{"compound": "V3ZnMgPb2KO12", "space_group": "No. 73", "method": "r2SCAN+U", "magnetization M [Bohr magnetons per atom]": 0.00}
{"compound": "MgSc4O", "space_group": "No. 15", "method": "r2SCAN", "remark": "the magnetic order is undecided", "maximum on-site magnetic moment [Bohr magnetons]": 0.17, "saturation magnetization [T]": 0.18, "absolute value of the spin polarization at EF [%]": 26, "magnetic energy difference ΔE = E_other − EFM (lowest-energy other order) [meV per magnetic atom]": 2}
{"compound": "Sn2GeI6", "space_group": "R-3", "system": "carriers: holes", "method": "HSE06", "smallest HSE06 direct gap between the top two valence bands near the band edge [eV]": 0.30}
{"compound": "Ag3Pt", "space_group": "No. 221", "system": "compare: mixture", "method": "PBEsol against the same mixture relaxed again", "E(compound) − E(competing-phase mixture) in PBEsol [meV/atom]": 41}
{"compound": "PtSiS", "space_group": "Pbca", "method": "HSE06", "computed bandgap [eV]": 1.87}
{"compound": "SnNH3BrCl", "space_group": "No. 1", "method": "HSE06", "computed minimum vertical gap between the valence and conduction bands [eV]": 3.74}
{"compound": "Ni2ZrAl", "space_group": "Fm-3m", "method": "anisotropic Eliashberg theory in r2SCAN", "superconducting transition temperature from anisotropic Eliashberg theory with the r2SCAN functional [K]": 6.6}
{"compound": "ReMo2", "space_group": "No. 164", "system": "spin-orbit: if heavy", "method": "Eliashberg theory (on r2SCAN's linear response, with PBEsol's spin-orbit correction)", "superconducting critical temperature Tc from the isotropic Eliashberg equations [K]": 13.7, "r2SCAN superconducting critical temperature from the anisotropic Eliashberg equations with any spin–orbit coupling (SOC) correction applied [K]": 14.1, "electron-phonon coupling constant λ": 1.07, "r2SCAN logarithmically averaged phonon energy ħω_log, with the spin-orbit coupling correction if any [meV]": 17.5, "Sommerfeld constant from r2SCAN with any spin-orbit coupling correction included [mJ/(mol K²)]": 11.85, "clean-limit London penetration depth (r2SCAN, with any spin-orbit correction) [nm]": 33, "experiment": "ReMo2 (phase not stated): superconducting temperature = 10.8 K"}
{"compound": "Co2YB2", "space_group": "No. 139", "method": "r2SCAN", "magnetization M [Bohr magnetons per atom]": 0.00}
{"compound": "Zn(OH)2·H2O", "space_group": "No. 159", "method": "r2SCAN", "magnetization M [Bohr magnetons per atom]": 0.00}
{"compound": "NO5SF", "space_group": "No. 160", "method": "BSE on r2SCAN", "linear dichroism in N K-edge XAS [Mb]": 23.29, "E_CBM − E_peak for the first N K-edge XANES peak (BSE) [eV]": 9.3}
{"compound": "SeS", "space_group": "P3221", "method": "at 0 K, r2SCAN+D4", "largest clamped electro-optic coefficient [pm/V]": 10.33, "largest n³r at constant strain [pm/V]": 127.7, "best-direction ratio of clamped n³r to the dielectric constant along the field [pm/V]": 22.89}
{"compound": "K3C4S", "space_group": "No. 166", "method": "r2SCAN+rVV10, from the optical spectrum", "plasma frequency ωp of the free electrons [eV]": 2.35}
{"compound": "NbAl2LiN4", "space_group": "No. 10", "method": "r2SCAN", "atomic volume [Å3/atom]": 9.1}
{"compound": "CrAg2IO6", "space_group": "No. 146", "method": "r2SCAN", "magnetization M [Bohr magnetons per atom]": 0.00}
{"compound": "SrSe3", "space_group": "No. 113", "system": "temperature: 300", "method": "HSE06", "component of the lattice thermal conductivity tensor along c at 300 K (DFT-HSE06, BTE) [W/m·K]": 0.79}
{"compound": "Pt5Pd3Se8", "space_group": "No. 10", "method": "HSE06", "formation energy per atom [eV per atom]": -0.49}
{"compound": "SrAc2O4", "space_group": "I-42d", "method": "r2SCAN", "high-frequency dielectric constant ε∞": 4.31, "frequency of the softest optical mode at the Brillouin-zone center [cm-1]": 57, "highest Γ-point phonon frequency including LO–TO splitting [cm-1]": 490, "mean polar phonon frequency [cm-1]": 150}
{"compound": "V2RhIn5Zn4O18", "space_group": "No. 12", "method": "HSE06", "computed bandgap [eV]": 2.61}
{"compound": "chalcopyrite magnesium germanium phosphide", "method": "r2SCAN+rVV10", "formation energy per atom [eV per atom]": -0.39}
{"compound": "MnMg2F6", "space_group": "No. 136", "method": "r2SCAN+U", "shear modulus G [GPa]": 44, "elastic modulus (E) [GPa]": 115}
{"compound": "Ho2CsTe3", "space_group": "No. 194", "method": "r2SCAN, from the Fermi surface", "average Drude plasma frequency [eV]": 2.75}
{"compound": "Sn2SbO6", "space_group": "No. 136", "method": "r2SCAN", "magnetization M [Bohr magnetons per atom]": 0.00}
{"compound": "Ga3OCl4", "space_group": "No. 2", "system": "element: O", "method": "BSE on r2SCAN", "E_CBM − E_peak for the first O K-edge XANES peak (BSE) [eV]": 0.9, "linear dichroism in O K-edge XAS [Mb]": 5.34}
{"compound": "HgBa2F6", "space_group": "No. 14", "method": "r2SCAN", "B0 [GPa]": 57}
{"compound": "(0001) Hf4CoBaK3O12 surface", "space_group": "No. 156", "method": "r2SCAN+rVV10", "remark": "may be polar", "specific surface energy [J m-2]": 1.02}
{"compound": "(11-21) AlYGe surface", "space_group": "No. 194", "method": "r2SCAN", "specific surface energy [J m-2]": 0.92}
{"compound": "(011) ordered Hf0.5Ti0.5O2 surface", "space_group": "No. 13", "method": "r2SCAN", "specific surface energy [J m-2]": 1.43}
{"compound": "YZrRu", "space_group": "Pnma", "system": "(010) surface", "method": "PBEsol", "E_vac − EF [eV]": 3.54}
{"compound": "arsenic trisulfide", "space_group": "No. 62", "method": "r2SCAN+rVV10", "shear modulus G [GPa]": 13, "elastic modulus (E) [GPa]": 34, "experiment": "As2S3 (amorphous): shear modulus = 6 GPa, Young's modulus = 15.9 GPa (298 K)"}
{"compound": "AuAlO2", "space_group": "P42/mmc", "method": "HSE06", "computed bandgap [eV]": 2.07}
{"compound": "DyHS", "space_group": "No. 194", "method": "r2SCAN+rVV10 with independent particles and HSE06's gap, where absorption reaches 1 per μm", "photon energy at α = 1 × 10⁴ cm⁻¹ [eV]": 2.91}